Simulation summary

Formula, Symmetry, Method, ΔHf [eV per atom]
monoclinic SiC₄H₈Br₄, "P2₁/m, #11", DFT-r2SCAN, -0.3